DFT results

Task: estimate the HSE result for MgLa2HfO6 (R-3) (on the lattice of MgLa2GeO6).
Answer: average nearest-neighbor distance ⟨d_NN⟩ 2.044 angstrom and average distance from the Hf site to its 6 nearest neighbors 2.006 angstrom

Task: estimate the HSE result for Ga4GeO4 (Cmc21) (on the lattice of Al4GeO4).
Answer: average nearest-neighbor distance ⟨d_NN⟩ 1.899 angstrom and average distance from the Ga site to its 3 nearest neighbors 1.874 angstrom

Q: What does GGA-PBEsol give for Ti4AlN3 (P63/mmc) (+2.4% biaxial strain in the (0001) plane, other dimensions held)?
A: The average nearest-neighbor distance ⟨d_NN⟩ is 2.195 angstrom, the d_min(N–first shell) is 2.075 angstrom and the distance from nitrogen to the furthest atom in its first coordination sphere is 2.147 angstrom.

Task: estimate the GGA-PBEsol result for Sn3Cd2SeTe4 (R3m) (on the lattice of Sn3Zn2SeTe4).
Answer: average nearest-neighbor distance ⟨d_NN⟩ 2.959 angstrom and average distance from the Cd site to its 6 nearest neighbors 2.949 angstrom

Q: What does r²SCAN give for Sr2W3O8 (C2/m) (on the lattice of Sr2V3O8)?
A: The average nearest-neighbor distance ⟨d_NN⟩ is 2.039 angstrom and the average distance from the W site to its 6 nearest neighbors is 2.064 angstrom.

Q: What does GGA-PBEsol give for CuAl2-type iron distannide (-2.4% biaxial strain in the (001) plane, other dimensions held)?
A: The average nearest-neighbor distance ⟨d_NN⟩ is 2.671 angstrom, the d_min(Sn–first shell) is 2.693 angstrom and the distance from tin to the furthest atom in its first coordination sphere is 3.330 angstrom.

Task: estimate the GGA-PBEsol result for FePt2Zn (Pmmm) (spins up-up-down).
Answer: average nearest-neighbor distance ⟨d_NN⟩ 2.650 angstrom

Task: estimate the r²SCAN result for ordered GaP0.5As0.5 (P-4m2) (on the lattice of In2PAs).
Answer: average nearest-neighbor distance ⟨d_NN⟩ 2.588 angstrom and average distance from the Ga site to its 4 nearest neighbors 2.601 angstrom